monoclinic BiLaO8Ta2 (C2) by r2SCAN+rVV10 => formation energy from the elements -3.0 eV per atom
cubic TcTi3 (Fm-3m) by r2SCAN meta-GGA => formation energy from the elements -0.2 eV per atom
LiZnGe (P4/nmm) by r2SCAN+rVV10 => formation energy from the elements -0.2 eV per atom
rhombohedral C3H3O3N3 (R32) by optB86b-vdW => formation energy from the elements -0.7 eV per atom
tetragonal GaSbO4 (gallium antimonate) (P-421m) by r2SCAN meta-GGA => formation energy from the elements -1.8 eV per atom
trigonal AcCl6SnTl (P3) by r2SCAN+rVV10 => formation energy from the elements -2.0 eV per atom
Na2O2 (Cmce) by r2SCAN+rVV10 => formation energy from the elements -1.2 eV per atom; vs experimental value: Na2O2 (P-62m): formation enthalpy -510.9 kJ/mol (298 K)
BaZnSi2O6 (C2/c) by r2SCAN meta-GGA => formation energy from the elements -2.8 eV per atom
BaNi2Ge (R-3m) by r2SCAN meta-GGA => formation energy from the elements -0.4 eV per atom
FeOsAu3Al3 (P4mm) by r2SCAN meta-GGA => formation energy from the elements -0.3 eV per atom
Fe3Pt2Ga (Cmmm) by r2SCAN+rVV10 => formation energy from the elements -0.3 eV per atom
NaCl-type thorium mononitride by r2SCAN meta-GGA => formation energy from the elements -1.7 eV per atom; vs experimental value: formation enthalpy -391.2 kJ/mol (298 K)